First-principles data

the gas-phase dissociative electron attachment e⁻ + GaCl2(OPh) → GaCl2⁻ + OPh; PBE0-D3(BJ)//ωB97X-D3(BJ) (remark: not checked against measurements); thermochemical onset at 0 K -0.23 eV
electron-induced loss of a singly charged oxygen cation from gas-phase RuO2I leaving neutral RuOI and 2 free electrons; B2GP-PLYP-D3(BJ)//ωB97X-D3(BJ) (remark: not checked against measurements; a ground state's spin is unsure); thermochemical onset at 0 K 19.17 eV
gas-phase dissociative electron attachment e⁻ + AlMe(NEtMe) → Al(NEtMe) + CH3⁻; B2GP-PLYP-D3(BJ)//ωB97X-D3(BJ) (remark: not checked against measurements); thermochemical onset at 0 K 1.68 eV
the gas-phase dissociative ionization e⁻ + H2O2 → HO2 + H⁺ + 2 e⁻, parent molecule: hydrogen peroxide; ωB97M-V//ωB97X-D3(BJ); thermochemical onset at 0 K 17.03 eV
dipolar dissociation (DD) channel e⁻ + FeOF2 → O⁻ + [FeF2]⁺ + e⁻ (gas phase); PBE0-D3(BJ)//ωB97X-D3(BJ) (remark: not checked against measurements; the double hybrid and the other functionals disagree); thermochemical onset at 0 K 11.49 eV
gas-phase dipolar dissociation e⁻ + Mo(CO) → CO⁺ + Mo⁻ + e⁻; CCSD(T)//ωB97X-D3(BJ) (remark: not checked against measurements); thermochemical onset at 0 K 13.60 eV
dissociative attachment process e + RuH(PF3)3 → H⁻ + Ru(PF3)3 in the gas phase; B2GP-PLYP-D3(BJ)//ωB97X-D3(BJ) (remark: not checked against measurements; a ground state's spin is unsure); thermochemical onset at 0 K 2.08 eV
the gas-phase dissociative ionization e⁻ + SnMe(NMe2) → Sn(NMe2) + CH3⁺ + 2 e⁻; PBE0-D3(BJ)//ωB97X-D3(BJ) (remark: not checked against measurements); thermochemical onset at 0 K 12.37 eV
the gas-phase ion-pair formation e⁻ + ZnCl2(NHMe2) → ZnCl2⁻ + HNMe2⁺ + e⁻; PBE0-D3(BJ)//ωB97X-D3(BJ) (remark: not checked against measurements); thermochemical onset at 0 K 7.96 eV
gas-phase dissociative ionization e⁻ + AlH2(NMe3) → AlH(NMe3)⁺ + H + 2 e⁻; B2GP-PLYP-D3(BJ)//ωB97X-D3(BJ) (remark: not checked against measurements); thermochemical onset at 0 K 8.59 eV
gas-phase dissociative ionization e⁻ + Ge(CH2Ph)Cl3 → GeCl3⁺ + CH2Ph + 2 e⁻; B2GP-PLYP-D3(BJ)//ωB97X-D3(BJ) (remark: not checked against measurements; spin-contaminated); thermochemical onset at 0 K 11.52 eV
electron-attachment-induced dissociation of gaseous CH into H⁻ and a neutral carbon atom; PBE0-D3(BJ)//ωB97X-D3(BJ) (remark: not checked against measurements); thermochemical onset at 0 K 2.83 eV
gas-phase dissociative electron attachment e⁻ + TeMe(vinyl) → Te(vinyl) + CH3⁻; CCSD(T)//ωB97X-D3(BJ) (remark: not checked against measurements); thermochemical onset at 0 K 2.16 eV
the gas-phase dissociative electron attachment e⁻ + AlH(OH)2 → AlH(OH) + OH⁻; B2GP-PLYP-D3(BJ)//ωB97X-D3(BJ) (remark: not checked against measurements); thermochemical onset at 0 K 3.78 eV
gas-phase dissociative ionization e⁻ + PEt3 → PEt2⁺ + C2H5 + 2 e⁻; r²SCAN-D4//ωB97X-D3(BJ) (remark: not checked against measurements); thermochemical onset at 0 K 10.13 eV
the gas-phase ion-pair formation e⁻ + BCl3(thf) → BCl3⁻ + THF⁺ + e⁻, thf: tetrahydrofuran; B2GP-PLYP-D3(BJ)//ωB97X-D3(BJ) (remark: not checked against measurements); thermochemical onset at 0 K 9.62 eV